Simulation summary

- CdAgRbSe2 (I-4m2): MS-PBEl (remark: doubtful) harmonic average of the effective mass of holes over crystal directions 1.379 m₀
- AlScN2 (Pmc21): DFT-r2SCAN (remark: doubtful: it relaxed to a cell whose proportions differ from the given one's by over 8%) harmonic average of the effective mass of holes over crystal directions 1.202 m₀, median optical transition energy E_med 7.009 eV
- ZnCdS2 (R3m): DFT-r2SCAN harmonic average of the effective mass of holes over crystal directions 0.409 m₀
- ZnCN2 (R-3m): DFT-PBEsol (remark: doubtful) harmonic average of the effective mass of holes over crystal directions 0.867 m₀